Zr₂WMoS₈ in Pmm2, selenium at the sulfur position (next to 2 Mo and 1 Zr), 1 out of 16 / HSE06+D3(BJ) / substitution energy: 0.32 eV
MgAg₂GeS₄ in I4̄, gallium at the germanium position, 1 out of 5 / DFT (r2SCAN) / substitution energy: -0.09 eV
CsVP₂S₇ in C2, antimony at the phosphorus position, 1 out of 6 / hybrid DFT (HSE06) / substitution energy: 2.05 eV
BeHg₃S₄ in P1, aluminum at the mercury position (site 3 of 3), 1 out of 12 / DFT (r2SCAN) / substitution energy: -2.07 eV
monoclinic wolframite scandium niobate, ruthenium at the scandium position, 1 out of 4 / DFT (LDA) (remark: doubtful: it includes the strain energy of another functional's geometry) / substitution energy: 8.09 eV
BaO₈Cl₂ in Fddd, phosphorus at the oxygen position (2-fold site), 1 out of 32 / DFT-PBEsol (remark: doubtful: it relaxed to a cell whose proportions differ from the given one's by over 8%) / substitution energy: 4.61 eV
SrMgIrGe₂ in I4̄m2, silicon at the germanium position, 1 out of 10 / DFT (r2SCAN) / substitution energy: -0.08 eV
alpha-lithium nitride, carbon at the nitrogen position, 1 out of 8 / SevenNet-0 (machine-learned potential) / substitution energy: 3.52 eV
CuGaSn2O6 in R3, Pb substituting for Ga, 1 in 4 / DFT (r2SCAN) / substitution energy: 2.60 eV
Co5Al4Ge in P4/mmm, Ni substituting for Co (site 2 of 3), 1 in 20 / DFT-PBEsol / substitution energy: -0.01 eV
Hg₃Zn₃SeTe₅ in Pm, gallium at the mercury position (site 3 of 3), 1 out of 6 / SevenNet-0+D3(BJ) (machine-learned potential) / substitution energy: -0.42 eV
Ti₃TaC in C2/m, oxygen at the carbon position, 1 out of 6 / DFT-PBEsol / substitution energy: -3.96 eV